Crystal, Symmetry, System, Method, Remark, "log₁₀ c_eq (dissolved Cl atoms per host atom, T = 100 °C)", "log₁₀ c_eq (dissolved Cl atoms per host atom, T = 400 °C)", "log₁₀ c_eq (dissolved Cl atoms per host atom, T = 800 °C)"
dititanium nitride, "P4_2/mnm, #136", "chlorine interstitial (Cl_i), host N forced off its site and replaced there by Cl, exposed to 1 bar Cl2 gas, compound formation suppressed", PBEsol on rescaled r2SCAN geometries, "not checked against measurements; the lowest interstitial has a host atom off its site, which may take a high barrier to reach; in the undisturbed crystal it would dissolve less, bind to vacancies more strongly and perhaps move faster", -22.7, -14.6, -10.8
trinickel silicide, "Pm-3m, #221", "chlorine interstitial (Cl_i), P_HCl = P_H2 = 1 bar, solid solution only, compounds not considered", PBEsol on rescaled r2SCAN geometries, "not checked against measurements; the small cell strains the interstitial, raising its energy", -101.1, -57.9, -37.8
hafnium metal, "P6_3/mmc, #194", "chlorine interstitial (Cl_i), in equilibrium with Cl2 at 1 bar, compound phases excluded", r2SCAN+rVV10 on rescaled r2SCAN geometries, "not checked against measurements; beyond the dilute limit, so only a formal value", 7.5, 2.0, -0.5
HfN, Fm-3m, "interstitial Cl, Cl takes a site of N and pushes that atom out, under 1 bar of Cl2, if no compound forms", PBEsol on rescaled r2SCAN geometries, "not checked against measurements; the small cell strains the interstitial, raising its energy", -106.0, -60.7, -39.6
molybdenum monophosphide, "P-6m2, #187", "chlorine interstitial (Cl_i), in equilibrium with Cl2 at 1 bar, compound phases excluded", RPBE on rescaled r2SCAN geometries, not checked against measurements, -95.4, -55.3, -36.6